CuAu-type NiPt by DFT-PBEsol (remark: doubtful: the cell and its end members may not have kept one structure) -> ΔE_mix vs. Fm-3m Ni and Fm-3m Pt -88.63 meV per atom
L12 Ni3Pt (space group #221) by DFT-PBE (remark: doubtful: it includes the strain energy of another functional's geometry) -> ΔE_mix vs. Fm-3m Ni and Fm-3m Pt -69.22 meV per atom